Calculated properties

crystal; case; method; remark; result
amorphous mixed oxide of indium, gallium and zinc in the atomic proportions 4:2:3; "O atom (bonded to 1 In and 3 Zn; 2.43 Å from the defect) at an O vacancy holding one H (charge +1; as H on metal; the missing O was bonded to 3 In; nearest metals In at 2.0 Å, In at 2.5 Å, Zn at 2.8 Å, In at 2.9 Å and In at 3.3 Å)"; DFT (r2SCAN); "such values missed their lab check; a learned potential made the glass"; "quadrupole coupling C_Q of ¹⁷O 3.38 MHz; field-gradient asymmetry η 0.87"
Sn/Ta(110) surface alloy with 0.25 ML Sn in the top layer; -; DFT (PBEsol); the added element's arrangement is assumed; work function 4.40 eV
SiBr2I2 adsorbed on Si-terminated C54-TiSi2(111); -; rev-vdW-DF2; -; "zero-point energy change on adsorption 0.01 eV; net Bader charge on the adsorbate -0.08 e; work function change on adsorption (one adsorbate per 1.36 nm²) -0.21 eV; highest harmonic wavenumber of the adsorbate 447 cm-1"
clean amorphous InGaZnO4 surface; Cl atom (bonded to Cl, and to O of the surface) of intact adsorbed Cl2, coverage 0.86 per nm²; r²SCAN on r²SCAN+rVV10 geometries; "one small patch, and a learned potential made the glass; partly dissociated, with a bond stretched by over 18%; at best metastable, as a reacted form is lower"; Bader charge of Cl (ground state) 0.03 e
zinc-blende boron arsenide; interstitial Al (Al_i), charge +1; DFT (r2SCAN); rough, as its electronic state depends on the k-points; "distance from Al to B (the nearest B) 2.10 Å; stretching force constant between Al and B (the nearest B) 7.2 eV/Å²; distance from Al to B (the 2nd to 4th nearest B) 2.12 Å; stretching force constant between Al and B (the 2nd to 4th nearest B) 6.8 eV/Å²; distance from Al to As (the 6 nearest As) 2.54 Å; stretching force constant between Al and As (the 6 nearest As) 5.5 eV/Å²"
W(CO)6 on mono-H-terminated Si(100)-(2×1), both dimer atoms carrying one H each; coverage 0.85 per nm², intact; rev-vdW-DF2//r²SCAN+rVV10; not checked against measurements; adsorption energy (negative if bound) -0.37 eV
amorphous oxide of Ga and Zn in the atomic ratio 5:1; "O atom (bonded to 3 Ga; to 3 Ga and 1 Zn without the defect; 2.51 Å from the defect) at an O vacancy holding one H (charge -1; as H on metal; the missing O was bonded to 3 Ga; nearest metals Ga at 1.3 Å, Ga at 2.0 Å, Ga at 2.4 Å, Ga at 3.0 Å and Ga at 3.5 Å)"; HSE06 on r²SCAN geometries; "such values missed their lab check; a learned potential made the glass; metals trap two of the electrons, and in HSE06 such forms are almost never as stable as charge +1"; quadrupole coupling C_Q of ¹⁷O 5.30 MHz
Mo-doped polar orthorhombic (Pca2_1) ZrO2 with Mo on 12.5% of the cation sites and compensating vacancies on 6.25% of the cation sites; stress-free, one quasi-random Zr26Mo4O64 cell; hybrid DFT (HSE06); the polar phase is strongly distorted; "mean static permittivity (at fixed strain) 30.6; static permittivity along the long axis a (at fixed strain) 21.5; static permittivity along b (at fixed strain) 31.8; static permittivity along the polar axis c (at fixed strain) 38.4"
the reaction Ti(NH)F4* → Ti(HF)NF3* on N/Ti-terminated TiN(100); -; harmonic transition-state theory on RPBE//rev-vdW-DF2; -; "log10 of the forward rate constant in s⁻¹ (200 °C) -6.2; log10 of the forward rate constant in s⁻¹ (300 °C) -2.8; log10 of the forward rate constant in s⁻¹ (400 °C) -0.4; log10 of the backward rate constant in s⁻¹ (300 °C) 11.6"
bilayer of α-In2Se3 (fourfold side down) in AbBcA CbBaC stacking; sites lettered from the bottom, anions in capitals; rev-vdW-DF2; "not checked against measurements; rough, as the gap is nearly or fully closed; a layer's own planes slip at some shifts, so it may keep its form only by symmetry"; "valence band maximum relative to the vacuum above -6.480 eV; conduction band minimum relative to the vacuum above -6.534 eV"
[TiO(C2O4)(OH)2]2- + C2H2O4 = [Ti(C2O4)2(OH)2]2- + H2O (aqueous); ligand, in any protonation state: oxalate; DLPNO-CCSD(T)/CBS//B3LYP-D4 plus ωB97M-V/SMD solvation with no outer waters; not checked against measurements, and ωB97M-V/SMD's mean absolute error on binding constants is 8.1 log units; log10 of the equilibrium constant at 25 °C 14.1
third intermediate in the aqueous cleavage of the Si-N bond of SiF3-N(SiH3)2 (a cluster model of silicon nitride) by water (helped by NH3); "3 further explicit waters, etchant at 1 mol/L, associative path; at this point: adduct"; ωB97M-V/SMD//B3LYP-D4; -; "Si-N Wiberg bond order (bond to the leaving group) 0.41; intrinsic atomic orbital charge on the central Si 1.99 e; intrinsic atomic orbital charge on the leaving N -1.11 e; Si-O Wiberg bond order (new bond) 0.77"
a-Ta2O5 slab with 4.7 surface OH per nm²; reaction O-H* + RuO4 → O-RuO3(OH)*, 1.27 nm² cell; optB88-vdW//r²SCAN+rVV10; "not checked against measurements; one patch of a glass that a learned potential made; the slab has a lower form"; reaction energy (from the separated reactants to the adsorbed products) 0.33 eV
O interstitial at the Σ5 (310)[001] symmetric tilt GB of CsCl-structured NiAl; 1.29 solute atoms per nm²; PBEsol + Landauer transport; the same calculation in r2SCAN missed its lab check on pure metals' clean boundaries; "specific resistance added to the clean boundary's 0.075 fΩ m²; specific resistance 0.632 fΩ m²; mean electron reflection probability 38.9 %; Landauer conductance per area 0.6153 ×10¹⁵ S/m²"
the product complex of the gas-phase reaction WCl5 + Si(NH2)3 → WCl4 + SiCl(NH2)3; "triplet; second reactant: a molecular model of a K centre, which is a threefold Si with an unpaired electron; surface modeled: silicon nitride"; PW6B95-D3(BJ)//ωB97X-D3(BJ); "not checked against measurements; strong spin-orbit coupling is left out"; enthalpy at 298 K relative to the separated reactants -337.6 kJ/mol
decomposition of chemisorbed or physisorbed AlH(CH3)2Cl to surface-bound Al(CH3)2Cl and H on Al/Rh-terminated RhAl(110); -; optB88-vdW//rev-vdW-DF2; "this method puts whole depositions too far uphill; a bond is so stretched that an adsorbate may be little more than its pieces"; reaction energy (each species adsorbed separately) -0.01 eV
HF on fluorinated cubic bixbyite Y2O3(111) with F_br at 3.1 nm⁻²; coverage 0.52 per nm², intact; RPA@PBEsol//r²SCAN+rVV10; "not checked against measurements; at best metastable, as a reacted form is lower in r2SCAN+rVV10"; adsorption energy (negative if bound) -0.96 eV
Pca2₁ Hf0.5Zr0.5O2 with 6.25% Ga on cation sites, compensated by vacancies on 1.56% of O sites; stress-free, one quasi-random Hf15Zr15Ga2O63 cell, uniform polarization reversal with oxygen crossing the cation planes, through Pbcm; HSE06 on r²SCAN+rVV10 geometries; not checked against measurements; switching barrier 170.1 meV per formula unit
Si0.5Ge0.5(100) with Si–OH and Ge–H on every dimer, alternating between the two sides of the row; etch step (*Ge)(*GeH)(*Si)Si(OH) + H2O(g) + H2O(g) → (*Ge)(*Si)Si(OH)2 + *GeH2 + H2O(g) (H2O breaking the Si-Ge dimer bond, with a second H2O as the proton's relay), at the Si that starts bonded to O at 1.66, Si at 2.36, Ge at 2.40 and Ge at 2.46 Å, whose 2.46 Å bond breaks, 1.22 nm² cell; r²SCAN+rVV10; one random arrangement of the alloy; "Si-O distance at the transition state (a bond that the reaction forms) 1.73 Å; O-H distance at the transition state (a bond that the reaction forms) 1.10 Å; Ge-H distance at the transition state (a bond that the reaction forms) 2.40 Å; O-H distance at the transition state (a bond that the reaction breaks, shorter of two) 0.99 Å; O-H distance at the transition state (a bond that the reaction breaks, longer of two) 1.37 Å; Si-Ge distance at the transition state (a bond that the reaction breaks) 3.45 Å"
head-to-tail 90° (101) domain wall in tetragonal PbTiO3 containing a substitutional Mn_Ti defect; charge 0, defect at (0.5, 0.5, 0.5) of the non-polar parent's cell, one defect per 89 Å² of wall; r²SCAN on r²SCAN+rVV10 geometries; "not checked against measurements; a lower bound"; "highest overall climb for the wall to pass the defect (easier direction) 0.119 eV; highest overall climb for the wall to pass the defect (harder direction) 0.151 eV; barrier for the same area of wall without the defect 0.047 eV"
H2 adsorbed on C2H5-precovered Ru(0001) with 5.9 C2H5 per nm²; 1.02 nm² cell; optB88-vdW//rev-vdW-DF2; "the same calculation in rev-vdW-DF2 missed its lab check on clean surfaces; a stray imaginary mode, so a lower structure may lie near; an adsorbed state may be short-lived"; adsorption energy (negative if bound) -0.10 eV
amorphous oxide of In and Zn in the atomic ratio 1:1; "In atom (with a share of the trapped electrons; neighbours O at 2.10, 2.20, 2.27 and 2.43 Å; nearest metal Zn at 2.65 Å; 2.84 Å from the defect) at interstitial H (charge -1; as a hydroxyl; nearest metals Zn at 2.3 Å, In at 2.5 Å, In at 2.6 Å, In at 2.8 Å and In at 2.8 Å)"; HSE06 ΔSCF on r²SCAN geometries; "not checked against measurements; a learned potential made the glass; metals trap two of the electrons, and in HSE06 such forms are almost never as stable as charge +1; includes a lasting rearrangement of the glass; without the cell's charged background, about 0.2 eV higher per unit of positive charge"; core-level In 3d binding-energy shift (relative to its element's mean in the defect-free film) -0.33 eV
gas-phase dissociative electron attachment e⁻ + MoCpH(CO)2 → MoCp(CO)2⁻ + H; -; PBE0-D3(BJ)//ωB97X-D3(BJ); "not checked against measurements; a ground state's spin is unsure"; thermochemical threshold energy at 0 K 1.04 eV
alpha-alumina; Ge–vacancy complex (Ge_Al–V_Al), charge -1, spin 1/2, about C1 symmetry, nucleus: O with 3 Al at 1.87 to 1.99 Å, with the most spin; r²SCAN on HSE06 geometries; -; "quadrupole coupling eQVzz/h of ¹⁷O -11.1 MHz; net spin on the atom (in its Voronoi cell) 0.704 electrons"